ordered Na0.5Li0.5AlO2(010) (space group C2/m), 5.7 Å film by HSE06@PBE → IP 6.87 eV
Zn4SSeTe2 (space group Cm) by DFT (PBE) → shortest interatomic distance 2.369 angstrom
ordered Mg0.75Cd0.25 (space group Pm-3m) by DFT (PBE) → D(E) averaged from about 0.2 eV below to about 0.2 eV above EF 0.399 states/eV per atom, mean Fermi speed 10.57 10⁵ m/s
TiMoN2 (space group P-3m1) by DFT (PBEsol) → D(E) averaged from about 0.4 eV below to about 0.4 eV above EF 0.335 states/eV per atom
2H-silver gallium oxide (space group P6_3/mmc), Sn substituting for Ga, 25% Sn by DFT (PBEsol) → calculated energy separation between the highest filled and lowest empty states 0.000 eV
fcc iridium (space group Fm-3m) by WC → D(E) averaged from about 0.2 eV below to about 0.2 eV above EF 0.885 states/eV per atom, mean Fermi speed 8.126 10⁵ m/s
Sc5N4P (space group I4/m), (001) surface, 7.1 Å film by DFT (LDA) → work function 4.23 eV
WNb2 (space group P-3m1), neutral interstitial H, under +1% of biaxial strain in the (0001) plane ({111} on the underlying cubic axes), 27-atom cell, W-rich by DFT (r2SCAN) (remark: doubtful: it includes the strain energy of another functional's geometry) → E_f -0.27 eV
In2GaAs3 (space group P3m1), Sn substituting for In (site 1 of 2), 1 in 8 by DFT (PBE) → calculated energy separation between the highest filled and lowest empty states 0.000 eV
LuNiP (space group F-43m) by DFT (PBEsol) → unit cell dimension a 5.792 angstrom
GaAlBAs3 (space group P3m1), neutral Al-on-Ga antisite, 24-atom cell, from the pure elements by DFT (r2SCAN) → E_f -0.29 eV
B11 TiAg (space group P4/nmm), (100) surface, 4.3 Å film by RPBE → calculated electronic band gap 0.00 eV